Simulation summary

Q: What does r²SCAN give for Bi2 La3 Se1 (space group Immm)?
A: The formation energy is -1.61 eV/atom.

Task: estimate the HSE result for Ca1 Cs2 S2 (space group Ibam).
Answer: formation energy -1.55 eV/atom

Q: What does GGA-PBEsol give for Sn7C (space group Pm)?
A: The formation energy is 0.39 eV/atom.

Task: estimate the r2SCAN+SOC result for Ba1 Ga2 La1 Pd2 (space group P$\bar{3}$m1).
Answer: formation energy -0.75 eV/atom

Task: estimate the GGA-PBEsol result for Ca2CoPt3 (space group C2/m).
Answer: formation energy -0.71 eV/atom

Q: What does LAK give for As1 Ca2 I1 (space group R$\bar{3}$m) (remark: doubtful: it includes the strain energy of another functional's geometry)?
A: The formation energy is -1.58 eV/atom.

Q: What does RPA@r2SCAN give for Cu1 Hf2 Rh1 (space group P4/mmm)?
A: The formation energy is -0.46 eV/atom.

Task: estimate the optB88-vdW result for Au1 Ga1 O2 (space group P6$_{3}$/mmc).
Answer: formation energy -1.37 eV/atom

Q: What does HSE give for Cd7S4TeSe2 (space group Cm)?
A: The formation energy is -0.74 eV/atom.

Q: What does PET-OMat-S+D3(BJ) (machine-learned potential) give for Al6 As1 N5 (space group P31m)?
A: The formation energy is -1.20 eV/atom.

Q: What does LAK give for Al1 As1 Ga2 Sb2 (space group Imm2) (remark: doubtful: it includes the strain energy of another functional's geometry)?
A: The formation energy is -0.33 eV/atom.

Q: What does PET-OMAD-S (machine-learned potential) give for Cu4 Hf1 Te4 (space group I$\bar{4}$2m)?
A: The formation energy is -0.24 eV/atom.